ωB97M-V//ωB97X-D3(BJ) gives the gas-phase dissociation Sc(NH2)(NEtMe)2⁻ → Sc(NEtMe)2⁻ + NH2 (remark: not checked against measurements) a dissociation energy at 0 K of 3.88 eV.
ωB97M-V//ωB97X-D3(BJ) predicts that the gas-phase dissociation Si2H5(NiPr2)⁺ → NiPr2⁺ (rearranged) + Si2H5 (parent molecule: (diisopropylamino)disilane) (remark: not checked against measurements) has a dissociation energy at 0 K of 0.77 eV.
ωB97M-V//ωB97X-D3(BJ) gives the gas-phase dissociation TeMe(OSiMe3)⁺ → TeMe + OSiMe3⁺ (rearranged) (remark: not checked against measurements) a dissociation energy at 0 K of 1.16 eV.
ωB97M-V//ωB97X-D3(BJ) gives the gas-phase dissociation Co(CO)2(NO)(SMe2)⁻ (in loosely held pieces) → Co(CO)(NO)(SMe2)⁻ + CO (remark: not checked against measurements; spin-contaminated) a dissociation energy at 0 K of 1.35 eV.
ωB97M-V//ωB97X-D3(BJ) predicts that the gas-phase dissociation Te(OiPr)2⁻ → Te(OiPr) + OiPr⁻ (remark: not checked against measurements) has a dissociation energy at 0 K of 1.86 eV.
ωB97M-V//ωB97X-D3(BJ) gives the gas-phase dissociation TiH(vinyl)3⁻ (rearranged) → TiH(vinyl)2⁻ (rearranged) + C2H3 (remark: not checked against measurements; unsure, as CCSD(T) disagrees) a dissociation energy at 0 K of 3.20 eV.